First-principles data

According to r2SCAN+rVV10, Hf3ZrFe4Cu2 in P1 has an atomic volume of 15.0 A^3/atom.
According to DFT-PBEsol, La5NS4 in R-3m has an atomic volume of 23.0 A^3/atom.
At the DFT (LDA) level, tetragonal CaPb in P4/mmm, tetragonal shows an atomic volume of 27.3 A^3/atom.
At the DFT-PBEsol level, monoclinic BaBrCdSb in C2/m, monoclinic shows an atomic volume of 33.5 A^3/atom.
At the MACE-MPA-0 (machine-learned potential) level, monoclinic InLa2LiMg3Pt in Cm, monoclinic shows an atomic volume of 24.4 A^3/atom.
At the MACE-MPA-0 (machine-learned potential) level, monoclinic HfIr3MoTi3 in C2/c, monoclinic shows an atomic volume of 15.7 A^3/atom.
According to DFT-PBEsol, cubic MgPdRhZn in F-43m, cubic has an atomic volume of 14.0 A^3/atom.
At the r2SCAN+D3(BJ) level, monoclinic Cl2I2Zr in C2/c, monoclinic shows an atomic volume of 34.8 A^3/atom.
According to DFT-r2SCAN, BaYSe2H in P4/mmm has an atomic volume of 26.5 A^3/atom.
At the PET-OMat-S (machine-learned potential) level, orthorhombic Al8Cu2Ni2RuW3 in Fmmm, orthorhombic shows an atomic volume of 13.9 A^3/atom.
According to DFT-PBEsol, tetragonal HfPbPt2 in P4/mmm, tetragonal has an atomic volume of 18.7 A^3/atom.
According to rVV10, rhombohedral AsBiSe3 in R3m, rhombohedral has an atomic volume of 26.9 A^3/atom.
At the SevenNet-0 (machine-learned potential) level, orthorhombic Rh5V in Amm2, orthorhombic shows an atomic volume of 14.1 A^3/atom.
At the DFT-r2SCAN level, orthorhombic CaIn4Pd in Cmcm, orthorhombic shows an atomic volume of 23.6 A^3/atom.
At the PET-MAD-S 1.6 (machine-learned potential) level, tetragonal Hf3Zn2 in P4/mmm, tetragonal shows an atomic volume of 18.6 A^3/atom.
At the DFT-r2SCAN level, monoclinic Al4S2Se3 in C2/m, monoclinic shows an atomic volume of 19.6 A^3/atom.
At the DFT-PBEsol level, orthorhombic In2MgPdPt2Zr3 in Amm2, orthorhombic shows an atomic volume of 18.8 A^3/atom.
According to PET-OMat-S (machine-learned potential), monoclinic AgNi3Pt2Rh3 in Cm, monoclinic has an atomic volume of 13.9 A^3/atom.
At the PET-MAD-S 1.6 (machine-learned potential) level, wurtzite MgSe in P63mc, hexagonal shows an atomic volume of 26.4 A^3/atom.
At the r2SCAN+D3(BJ)-ATM level, YPd2Si in P63/mmc shows an atomic volume of 17.8 A^3/atom.
At the DFT-PBEsol level, Hf3Rh2In3 in P-62m shows an atomic volume of 19.1 A^3/atom.
At the DFT-HSE06 level, BPSe4 in I-4 shows an atomic volume of 23.1 A^3/atom.
According to OFR2, monoclinic Cl3RbSn in P21/m, monoclinic has an atomic volume of 31.0 A^3/atom.
According to DFT-PBEsol, monoclinic Fe4Nb3P4Zr in Pm, monoclinic has an atomic volume of 12.7 A^3/atom.
According to DFT-r2SCAN, tetragonal Ge4Ni3Pd3Pt2Si4 in I4mm, tetragonal has an atomic volume of 14.1 A^3/atom.
According to DFT-r2SCAN, orthorhombic CoHf3Nb2Sb2Ti in Amm2, orthorhombic has an atomic volume of 19.1 A^3/atom.
At the DFT-PBEsol level, TiVSi4 in C2/m shows an atomic volume of 13.3 A^3/atom.
According to DFT-PBEsol, triclinic ordered Hf0.5Zr0.5GeO4 in P-1, triclinic has an atomic volume of 10.9 A^3/atom.
According to r2SCAN+D3(BJ), tetragonal Cu5InZn4 in P4/mmm, tetragonal has an atomic volume of 13.0 A^3/atom.
At the DFT-r2SCAN level, tetragonal Fe6PdPt in P4/mmm, tetragonal shows an atomic volume of 13.1 A^3/atom.
At the PET-OMat-S (machine-learned potential) level, tetragonal Cu2S4SiSr in I-42m, tetragonal shows an atomic volume of 20.1 A^3/atom.
At the r2SCAN+SOC level, orthorhombic Ge3PdPt5 in Amm2, orthorhombic shows an atomic volume of 15.4 A^3/atom.